DFT results

PBEsol + transition-state theory with r2SCAN vibrations gives a silicon-site vacancy in Si1 Zr1 (Cmcm) (remark: the same calculation in r2SCAN missed its lab check on diffusion in compounds) a log10 of the defect diffusion coefficient along the c axis in cm²/s at 300 °C of -9.0.
r2SCAN + transition-state theory with r2SCAN vibrations predicts that the Si adatom on Si-terminated ThSi2-type LaSi2(112) (ideal cut, lowest-energy termination) (remark: this method missed its lab check on pure metals' adatoms; this ideal face wouldn't be stable in equilibrium) has a log10 of the surface-defect hopping diffusivity in cm²/s at 300 °C, transverse to [-110] of -13.0.
r2SCAN + transition-state theory with r2SCAN vibrations gives the Al adatom on Al/Lu-terminated C15 Al2Lu(110) (unreconstructed surface, lowest-energy termination) (remark: this method missed its lab check on pure metals' adatoms; uses lower magnetic states in which it wasn't relaxed; a lower electronic state may exist; this ideal face wouldn't be stable in equilibrium) a base-10 logarithm of the defect diffusion coefficient (cm²/s) parallel to [-110] at 300 °C of -16.8.
r2SCAN + transition-state theory with r2SCAN vibrations gives interstitial Ti in Ti5Si3 (P63/mcm) (remark: this method missed its lab check on diffusion in compounds; its lowest form is Ti on Si's site plus Si interstitial; a lower path may exist; uses lower magnetic states in which it wasn't relaxed) a log10 of the basal-plane defect diffusion coefficient in cm²/s at 300 °C of -23.9.
r2SCAN + transition-state theory with r2SCAN vibrations predicts that complex of one Rh atom on an Si site and one Si vacancy in Rh2 Si1 (Pnma) (remark: this method missed its lab check on diffusion in compounds; a lower path may exist) has a log10 of the defect diffusion coefficient along the c axis in cm²/s at 300 °C of -25.7.
PBEsol + transition-state theory with r2SCAN vibrations gives the Al vacancy on Al/Cu-terminated θ-CuAl2(101) (top atoms shifted to the lowest form found in the cut's own cell) (remark: the same calculation in r2SCAN missed its lab check on pure metals' adatoms; its lowest form is Al vacancy plus Al on Cu's site plus Cu on Al's site; this form of the face wouldn't be stable in equilibrium; the path runs obliquely to this direction) a base-10 logarithm of the defect diffusion coefficient (cm²/s) parallel to [-1-11] at 300 °C of -8.6.
RPBE + transition-state theory with r2SCAN vibrations predicts that the Si vacancy on Ni/Si-terminated δ-Ni2Si(001) (unreconstructed surface, lowest-energy termination) (remark: the same calculation in r2SCAN missed its lab check on pure metals' adatoms; its lowest form is Si vacancy plus Ni vacancy plus Ni adatom; a lower form of the defect may exist; may not be converged with the cell's size; this ideal face wouldn't be stable in equilibrium) has a base-10 logarithm of the defect diffusion coefficient (cm²/s) parallel to [010] at 300 °C of -9.1.
r2SCAN + transition-state theory with r2SCAN vibrations gives the Lu vacancy on the Lu/Si-terminated (001) surface of CrB-type LuSi (non-reconstructed surface) (remark: this method missed its lab check on pure metals' adatoms; this ideal face wouldn't be stable in equilibrium) a base-10 logarithm of the defect diffusion coefficient (cm²/s) parallel to [100] at 300 °C of -17.5, a base-10 logarithm of the surface mass-transport coefficient δD in cm³ s⁻¹ in the [100] direction at 100 °C, stoichiometric material of -47.4, a base-10 logarithm of the surface mass-transport coefficient δD in cm³ s⁻¹ in the [100] direction at 300 °C, stoichiometric material of -34.3 and a base-10 logarithm of the surface mass-transport coefficient δD in cm³ s⁻¹ in the [100] direction at 400 °C, stoichiometric material of -30.7.
RPBE + transition-state theory with r2SCAN vibrations gives V_Ca-V_Si divacancy in Ca1 Si2 (R-3m) (remark: the same calculation in r2SCAN missed its lab check on diffusion in compounds) a log10 of the basal-plane defect diffusion coefficient in cm²/s at 300 °C of -6.8.
PBEsol + transition-state theory with r2SCAN vibrations predicts that the silicon self-interstitial in Si2 V1 (P6222) (remark: the same calculation in r2SCAN missed its lab check on diffusion in compounds) has a log10 of the basal-plane defect diffusion coefficient in cm²/s at 300 °C of -8.6.
PBEsol + transition-state theory with r2SCAN vibrations predicts that Si on Ni's site paired with one Ni vacancy in NiSi (Pnma) (remark: the same calculation in r2SCAN missed its lab check on diffusion in compounds; a lower path may exist) has a log10 D_d ∥ b (defect diffusivity in cm²/s, T = 300 °C) of -19.5.
PBEsol + transition-state theory with r2SCAN vibrations predicts that complex of one Si atom on an Zr site and one Zr vacancy in Si1 Zr2 (I4/mcm) (remark: the same calculation in r2SCAN missed its lab check on diffusion in compounds; its lowest form is Si vacancy plus 2 × Si on Zr's site; a lower path may exist) has a log10 of the defect diffusion coefficient along the c axis in cm²/s at 300 °C of -16.5.
r2SCAN + transition-state theory with r2SCAN vibrations predicts that complex of one Sc atom on an Al site and one Al vacancy in Al3 Sc1 (Pm-3m) (remark: this method missed its lab check on diffusion in compounds) has a base-10 logarithm of the defect diffusivity in cm²/s at 300 °C of -12.9.
PBEsol + transition-state theory with r2SCAN vibrations predicts that complex of one Zr atom on an Al site and one Al vacancy in Al3 Zr4 (P6/mmm) (remark: the same calculation in r2SCAN missed its lab check on diffusion in compounds; a lower path may exist) has a log10 of the defect diffusion coefficient along the c axis in cm²/s at 300 °C of -49.6.
RPBE + transition-state theory with r2SCAN vibrations gives the Si adatom on Si/Ti-terminated C54 TiSi2(100) (ideal cut, with a the shortest axis and c the longest) (remark: the same calculation in r2SCAN missed its lab check on pure metals' adatoms; a lower path may exist; this ideal face wouldn't be stable in equilibrium; the path runs obliquely to this direction) a log10 of the surface-defect hopping diffusivity in cm²/s at 300 °C, transverse to [0-11] of -11.8.
PBEsol + transition-state theory with r2SCAN vibrations gives a calcium-site vacancy in Ca1 Si1 (Cmcm) (remark: the same calculation in r2SCAN missed its lab check on diffusion in compounds) a log10 D_d ∥ b (defect diffusivity in cm²/s, T = 300 °C) of -12.0.
r2SCAN + transition-state theory with r2SCAN vibrations predicts that the zirconium self-interstitial in Al1 Zr1 (Cmcm) (remark: this method missed its lab check on diffusion in compounds; its lowest form is Zr on Al's site plus Al interstitial) has a log10 D_d ∥ b (defect diffusivity in cm²/s, T = 300 °C) of -13.3.
RPBE + transition-state theory with r2SCAN vibrations predicts that the Rh adatom on Si-terminated B20 RhSi(110) (ideal cut, lowest-energy termination) (remark: the same calculation in r2SCAN missed its lab check on pure metals' adatoms; uses lower magnetic states in which it wasn't relaxed) has a base-10 logarithm of the defect diffusion coefficient (cm²/s) parallel to [001] at 300 °C of -7.9, a base-10 logarithm of the surface mass-transport coefficient δD in cm³ s⁻¹ in the [001] direction at 100 °C, stoichiometric material of -32.4, a base-10 logarithm of the surface mass-transport coefficient δD in cm³ s⁻¹ in the [001] direction at 300 °C, stoichiometric material of -24.8 and a base-10 logarithm of the surface mass-transport coefficient δD in cm³ s⁻¹ in the [001] direction at 400 °C, stoichiometric material of -22.7.
RPBE + transition-state theory with r2SCAN vibrations gives the tantalum self-interstitial in Si1 Ta2 (I4/mcm) (remark: the same calculation in r2SCAN missed its lab check on diffusion in compounds; its lowest form is Ta on Si's site plus Si interstitial) a log10 of the basal-plane defect diffusion coefficient in cm²/s at 300 °C of -15.5.
r2SCAN + transition-state theory with r2SCAN vibrations gives the hafnium self-interstitial in Al1 Hf1 (Cmcm) (remark: this method missed its lab check on diffusion in compounds; its lowest form is Hf on Al's site plus Al interstitial) a log10 of the defect diffusion coefficient along the a axis in cm²/s at 300 °C of -15.9.
PBEsol + transition-state theory with r2SCAN vibrations predicts that Zr vacancy in Al3Zr (Pm-3m) (remark: the same calculation in r2SCAN missed its lab check on diffusion in compounds) has a base-10 logarithm of the defect diffusivity in cm²/s at 300 °C of -29.3.
PBEsol + transition-state theory with r2SCAN vibrations predicts that the Ti adatom on Si/Ti-terminated FeB-type TiSi(001) (ideal cut, lowest-energy termination) (remark: the same calculation in r2SCAN missed its lab check on pure metals' adatoms; its lowest form is Ti on Si's site plus Si adatom; a lower path may exist; uses lower magnetic states in which it wasn't relaxed; this ideal face wouldn't be stable in equilibrium) has a log10 of the surface-defect hopping diffusivity in cm²/s at 300 °C, transverse to [010] of -20.6, a log10 surface mass diffusivity δD [cm³/s], stoichiometric crystal, across [010], 100 °C of -59.4, a log10 surface mass diffusivity δD [cm³/s], stoichiometric crystal, across [010], 300 °C of -41.7 and a log10 surface mass diffusivity δD [cm³/s], stoichiometric crystal, across [010], 400 °C of -36.8.
PBEsol + transition-state theory with r2SCAN vibrations predicts that complex of one Y atom on an Al site and one Al vacancy in Al2 Y1 (Fd-3m) (remark: the same calculation in r2SCAN missed its lab check on diffusion in compounds) has a base-10 logarithm of the defect diffusivity in cm²/s at 300 °C of -15.1.
RPBE + transition-state theory with r2SCAN vibrations gives complex of one Al atom on an Cu site and one Cu vacancy in Al1 Cu3 (Pmmn) (with lattice parameters ordered a < b) (remark: the same calculation in r2SCAN missed its lab check on diffusion in compounds; a lower path may exist) a log10 of the defect diffusion coefficient along the a axis in cm²/s at 300 °C of -9.2.
RPBE + transition-state theory with r2SCAN vibrations predicts that an aluminum-site vacancy in Al6 Re1 (Cmcm) (remark: the same calculation in r2SCAN missed its lab check on diffusion in compounds) has a log10 of the defect diffusion coefficient along the c axis in cm²/s at 300 °C of -5.4.
PBEsol + transition-state theory with r2SCAN vibrations predicts that the Sc adatom on the Al-terminated (100) surface of CsCl-type ScAl (unreconstructed surface, lowest-energy termination) (remark: the same calculation in r2SCAN missed its lab check on pure metals' adatoms; its lowest form is Sc on Al's site plus Al adatom) has a log10 of the single-defect diffusivity in cm² s⁻¹ at 300 °C of -9.3, a log₁₀ δD (surface mass transport, cm³/s, 100 °C, stoichiometric) of -30.4, a log₁₀ δD (surface mass transport, cm³/s, 300 °C, stoichiometric) of -22.9 and a log₁₀ δD (surface mass transport, cm³/s, 400 °C, stoichiometric) of -20.9.
r2SCAN + transition-state theory with r2SCAN vibrations predicts that the platinum self-interstitial in Al3 Pt2 (P-3m1) (remark: this method missed its lab check on diffusion in compounds) has a log10 of the basal-plane defect diffusion coefficient in cm²/s at 300 °C of -21.6.
RPBE + transition-state theory with r2SCAN vibrations predicts that Si_ad on Si-terminated C40-NbSi2(10-10) (surface reconstructed within the as-cleaved cell, lowest-energy structure found) (remark: the same calculation in r2SCAN missed its lab check on pure metals' adatoms) has a base-10 logarithm of the defect diffusion coefficient (cm²/s) parallel to [010] at 300 °C of -9.4, a base-10 logarithm of the surface mass-transport coefficient δD in cm³ s⁻¹ in the [010] direction at 100 °C, stoichiometric material of -23.2, a base-10 logarithm of the surface mass-transport coefficient δD in cm³ s⁻¹ in the [010] direction at 300 °C, stoichiometric material of -18.2 and a base-10 logarithm of the surface mass-transport coefficient δD in cm³ s⁻¹ in the [010] direction at 400 °C, stoichiometric material of -16.9.
RPBE + transition-state theory with r2SCAN vibrations predicts that the titanium self-interstitial in Al2 Ti1 (Cmmm) (with lattice parameters ordered a < b) (remark: the same calculation in r2SCAN missed its lab check on diffusion in compounds; a lower path may exist) has a log10 of the defect diffusion coefficient along the a axis in cm²/s at 300 °C of -11.9.
RPBE + transition-state theory with r2SCAN vibrations predicts that a single Si vacancy at the mixed Hf/Si-terminated HfSi(110) surface (FeB type) (non-reconstructed surface) (remark: the same calculation in r2SCAN missed its lab check on pure metals' adatoms; a lower path may exist; uses lower magnetic states in which it wasn't relaxed; another, rearranged cut of this plane is lower; this ideal face wouldn't be stable in equilibrium) has a log10 of the surface-defect hopping diffusivity in cm²/s at 300 °C, transverse to [001] of -21.6, a log10 surface mass diffusivity δD [cm³/s], stoichiometric crystal, across [001], 100 °C of -68.8, a log10 surface mass diffusivity δD [cm³/s], stoichiometric crystal, across [001], 300 °C of -47.5 and a log10 surface mass diffusivity δD [cm³/s], stoichiometric crystal, across [001], 400 °C of -41.6.
RPBE + transition-state theory with r2SCAN vibrations gives a hafnium-site vacancy in Hf2 Si1 (I4/mcm) (remark: the same calculation in r2SCAN missed its lab check on diffusion in compounds) a log10 of the basal-plane defect diffusion coefficient in cm²/s at 300 °C of -17.0.
RPBE + transition-state theory with r2SCAN vibrations gives an aluminum-site vacancy in Al1 Re2 (I4/mmm) (remark: the same calculation in r2SCAN missed its lab check on diffusion in compounds) a log10 of the basal-plane defect diffusion coefficient in cm²/s at 300 °C of -27.5.